First-principles data

Formula, Space group, Method, Remark, Result
La6AuIn, I4/mmm, r2SCAN meta-GGA, -, ⟨q_Bader⟩(La) 0.48 e; ⟨q_Bader⟩(Au) -1.52 e; ⟨q_Bader⟩(In) -1.35 e
Na2Ga2O2SeS, "Pm, monoclinic", r2SCAN meta-GGA, -, ⟨q_Bader⟩(Na) 0.87 e; ⟨q_Bader⟩(Ga) 1.59 e; ⟨q_Bader⟩(O) -1.36 e; ⟨q_Bader⟩(Se) -1.05 e; ⟨q_Bader⟩(S) -1.15 e
La5RhAu2, "Pbam, orthorhombic", r2SCAN meta-GGA, -, density of states at the Fermi level 1.01 per eV per atom
Hf2GaAs3, "P-4m2, tetragonal", r2SCAN meta-GGA, -, DOS at the Fermi level (SOC included) 0.28 per eV per atom
K3Zn2MnF9, P4/mmm, r²SCAN+U, -, electron effective mass 0.55 m_e
PtGa5, "I4/mcm, tetragonal", r2SCAN meta-GGA, "metallic, and in good metals electrons carry most of the heat", bulk-to-shear modulus ratio 1.82; longitudinal wave velocity 4.41 km/s; transverse sound velocity 2.48 km/s; Debye velocity 2.76 km/s; θ_Debye 319 K; minimal lattice thermal conductivity (k_min) 0.79 W/(m K)
Y3Zn8In, "R3m, rhombohedral", r2SCAN meta-GGA, -, shortest Zn–Zn bond length 2.65 Å; minimum yttrium–zinc bond distance d_min 3.08 Å; minimum zinc–indium bond distance d_min 3.11 Å
Rh2Pt6Zn, "P4_2/mnm, tetragonal", r2SCAN meta-GGA, -, formation energy from the elements -0.2 eV atom⁻¹